DFT results

## spinel Y₂MgSe₄
r2SCAN + spin-orbit coupling results
undoped carriers of each sign (900 K): 2.1e+15 per cm³